Simulation summary

Formula	Space group	Functional	Remark	Energy relative to the Fd-3m structure [meV/atom]
inverse spinel Mg2SnO4	Imma	r²SCAN	-	-25.02
Cu2In	Cmcm, No. 63	HSE06	doubtful: it includes the strain energy of another functional's geometry	11.84
MgAl2O4	R3m, No. 160	rigid-ion Morse (force field)	-	19.25
Ti2C	P-3m1	GFN1-xTB (tight binding)	-	-64.73
inverse spinel Mg2TiO4	Imma, No. 74	PBEsol	-	22.85
Mg2SiO4	I-42d, No. 122	PET-MAD-S 1.6 (machine-learned potential)	-	-3.36